First-principles data

Compound	Symmetry	System	Method	Remark	Specific surface energy [J/m2]
Ti2Fe	I4/mmm	(110)-oriented surface, d_slab = 10.4 Å	EAM (force field)	-	1.6
CaYSe2F	P4/nmm	(100)-oriented surface, d_slab = 7.9 Å	r²SCAN	-	0.7
Cr8Ru5	R-3m	(10-11)-oriented surface, d_slab = 3.9 Å	HSE06	doubtful: it includes the strain energy of another functional's geometry	3.1
CoPt5Ni4	P4/mmm	(110)-oriented surface, d_slab = 7.6 Å	PBEsol	-	2.5
KLi2LuSb2	P-3m1	(11-20)-oriented surface, d_slab = 9.2 Å	r2SCAN+rVV10+SOC	doubtful: it includes the strain energy of another functional's geometry	0.6
MoRh3Zn2	P4/mmm	(110)-oriented surface, d_slab = 6.0 Å	r2SCAN+rVV10	-	2.6
PtPd2Au	C2/m	(11-20)-oriented surface, d_slab = 6.9 Å	r²SCAN	-	1.7
Mo3Co2NiSi3	P3m1	(11-20)-oriented surface, d_slab = 7.6 Å	r²SCAN	-	2.1